DFT results

Calculations on (S4)(PF6)2 (space group C2/m) (compare: mixture) with PBEsol against the same mixture yield an energy above the competing phase assemblage at the GGA-PBEsol level of -7 meV per atom.

With PBEsol against the same mixture, we obtain for L12 ScPt3 (space group Pm-3m) (compare: mixture) an energy above the competing phase assemblage at the GGA-PBEsol level of -137 meV per atom.

Calculations on Zn$_2$Si$_2$BN$_5$ (space group P2$_1$) (compare: mixture) with PBEsol against the same mixture yield an energy above the competing phase assemblage at the GGA-PBEsol level of 114 meV per atom.

Calculations on ZnB2O4 (space group I-4, tetragonal) (compare: mixture) with PBEsol against the same mixture yield an energy above the competing phase assemblage at the GGA-PBEsol level of 31 meV per atom.

Calculations on Sc$_4$Rh$_7$Ge$_6$ (space group Im-3m) (compare: mixture) with PBEsol against the same mixture yield an energy above the competing phase assemblage at the GGA-PBEsol level of -61 meV per atom.

With PBEsol against the same mixture, we obtain for Li$_4$SbS$_2$Br$_3$ (space group P2$_1$/m) (compare: mixture) an energy above the competing phase assemblage at the GGA-PBEsol level of 16 meV per atom.

With PBEsol against the same mixture, we obtain for Na$_6$MgS$_4$ (space group P6$_3$mc) (compare: mixture) an energy above the competing phase assemblage at the GGA-PBEsol level of -4 meV per atom.

With PBEsol against the same mixture, we obtain for Ti$_2$MoSi$_6$ (space group C222) (compare: mixture) an energy above the competing phase assemblage at the GGA-PBEsol level of -5 meV per atom.

Calculations on Ni$_3$SiSe (space group P2$_1$/m) (compare: mixture) with PBEsol against the same mixture yield an energy above the competing phase assemblage at the GGA-PBEsol level of 51 meV per atom.

With PBEsol against the same mixture, we obtain for NaLi$_2$Ba$_3$F$_9$ (space group P6$_3$/mmc) (compare: mixture) an energy above the competing phase assemblage at the GGA-PBEsol level of 48 meV per atom.

With PBEsol against the same mixture, we obtain for B32 LiIn (compare: mixture) an energy above the competing phase assemblage at the GGA-PBEsol level of 9 meV per atom.

With PBEsol against the same mixture, we obtain for Sc$_3$CNF$_2$ (space group P2$_1$/m) (compare: mixture) an energy above the competing phase assemblage at the GGA-PBEsol level of 17 meV per atom.